Calculated properties

wurtzite AlN (P63mc), C on N's site next to Li on Al's site, charge -2, spin 1/2, about C3v symmetry, nucleus: Al with 1 C at 1.89 Å and 3 N at 1.89 to 1.94 Å, 1.89 Å from the atom with the most spin, mean of 3 alike; r2SCAN on HSE06 geometries; ²⁷Al quadrupolar coupling constant -10.1 MHz; Voronoi spin population of the atom 0.009 electrons
theta-Al2O3 (C2/m), vacancy of O next to interstitial H, charge 0, spin 1/2, on the O site with 3 Al at a mean 1.79 Å, about Cs symmetry, nucleus: Al with 6 O at 1.85 to 2.00 Å, 3.25 Å from the atom with the most spin, mean of 2 alike; DD-PBE0 on HSE06 geometries (remark: this charge is never the stable one); ²⁷Al quadrupolar coupling constant 2.92 MHz; Voronoi spin population of the atom 0.004 electrons
rock-salt magnesium oxide, Al_Mg-Hᵢ, charge +1, spin 1/2, about Cs symmetry, nucleus: Al with 6 O at 1.89 to 1.99 Å, part of the defect, 3.5 Å from the atom with the most spin; PBEsol on HSE06 geometries (remark: this charge is never the stable one); ²⁷Al quadrupolar coupling constant -3.91 MHz; Voronoi spin population of the atom 0.005 electrons